Calculations on a surface Ta atom (bonded to 5 N, and to C of the adsorbate; 0.5 Å below the adsorbate-free surface's top heavy atom) beside reacted acetic acid (split into C2H3O (on Ta) and OH (on Ta)) on bare cubic TaN(100), distorted (coverage 0.65 per nm²) with PBEsol ΔSCF on r2SCAN+rVV10 geometries (remark: its lab check passed, but had no case like this; the thin slab distorts; the surface is metastable, as it has a lower form; the slab is probably too thin, so it may be 0.4 eV off; other products may be lower) yield a Ta 4f7/2 chemical shift referenced to the substrate's own Ta 4f7/2 line of -0.62 eV.